Simulation summary

1. Sc3YB2N6 (space group Cm): r2SCAN+rVV10 hole mass (harmonic mean over directions) 1.496 m_e
2. GaAl3S6 (space group R3): SCAN (remark: doubtful: it includes the strain energy of another functional's geometry) formation energy -1.10 eV/atom